DFT results

B3LYP-D4/C-PCM predicts that the third transition state in the aqueous cleavage of the Si-Ge bond of SiH(OH)2-GeH3 (a cluster model of SiGe) by F⁻ with NH4⁺ (3 further explicit waters, etchant at 1 mol/L, its parts already together, associative path; at this point: H transfer) has a Si–Ge(leaving group) distance of 4.127 Å and an imag. freq. (abs. value) of 1270 cm^-1.

B3LYP-D4/C-PCM predicts that the second transition state in the aqueous oxidation of the Si-Ge bond of Si(OH)3-Ge(SiH3)3 (a cluster model of SiGe) by peracetic acid (3 further explicit waters, etchant at 1 mol/L, multistep oxidation; at this point: Ge-O forms, Si-Ge breaks and O-O breaks) has a Si–Ge(leaving group) distance of 2.473 Å and an imag. freq. (abs. value) of 338 cm^-1.

B3LYP-D4/C-PCM predicts that TS2 for cleavage of the Si–Ge bond of the SiGe model cluster Si(GeH₃)(OH)₂-GeH₃ by HF in water (6 further explicit waters, etchant at 1 mol/L, associative path; at this point: Si-Ge breaks) has a Si–Ge(leaving group) distance of 3.067 Å and an imag. freq. (abs. value) of 86 cm^-1.

B3LYP-D4/C-PCM predicts that the intermediate formed when H₂O₂ oxidizes the Si-Ge bond of the SiGe model cluster SiF₃-Ge(SiH₃)₃ in water (3 further explicit waters, etchant at 1 mol/L, multistep oxidation; at this point: adduct) has a Si–Ge(leaving group) distance of 2.411 Å, a Si-O bond length (entering group) of 1.799 Å and an angle of the new bond relative to the bond to the leaving group of 85 degrees.